DFT results

Crystal & Case & Method & Remark & Result \\
\hline
isolated slab with 6 metal-atom layers built from bulk P21/c Hf0.5Zr0.5O2 in the (010) orientation & ordering: alternating Hf/Zr planes, added O (as peroxide): 1 per face per cell, cell area: 27 Å² & r2SCAN on r2SCAN+rVV10 geometries & not checked against measurements & surface energy per unit area (mean of both faces, relative to the crystal and free O2 at 0 K) 1.4 J/m^2; energy with respect to the bulk monoclinic (P21/c) phase and isolated O2 at 0 K 396.0 meV per cation; energy change on O2 uptake by the bare film to form peroxide, per oxygen atom added (negative if favored) -0.052 eV; abs(E_vac(top face) − E_vac(bottom face)) 0.01 eV \\
vacuum-separated HfO2 (001) slab containing 6 cation planes and constructed from the non-centrosymmetric orthorhombic structure (space group Pca2_1) & polarization along c, per 26 Å² cell: 4 H2O on each side, 1 H⁺ removed from the positive side and added to the negative side & r2SCAN on r2SCAN+rVV10 geometries & not checked against measurements & surface energy per unit area (mean of both faces, relative to the crystal and free H2O at 0 K) -1.0 J/m^2; energy with respect to the bulk monoclinic (P21/c) phase and isolated H2O at 0 K -208.6 meV per cation; energy of the uncleaved crystal above the bulk monoclinic phase (space group P21/c) 61.7 meV per cation \\
unsupported 5-cation-layer ZrO2 (010) slab cleaved from the antipolar Pbca phase & indices based on a 10.1 × 5.3 × 5.1 Å unit cell, bare surfaces & one-shot HSE06 on r2SCAN+rVV10 orbitals and geometries & not checked against measurements & surface energy per unit area (mean of both faces) 1.6 J/m^2; total energy relative to the bulk m-phase (P21/c) 549.8 meV per cation; energy of the uncleaved crystal above the bulk monoclinic phase (space group P21/c) 54.5 meV per cation \\